First-principles data

When a surface Co atom (bonded to H and 9 Co; level with the adsorbate-free surface's top heavy atom; one of 2 alike) beside the adsorbed product of the step AlHMe2 → AlMe2* + H* on bare Co(0001) (coverage 1.19 per nm²) is calculated with RPBE ΔSCF on r2SCAN+rVV10 geometries (remark: its lab check passed, but had no case like this; the product may have lower forms; about the mean of a spin-split line), the core-level Co 2p3/2 binding-energy shift (relative to the substrate's own line) is -0.14 eV.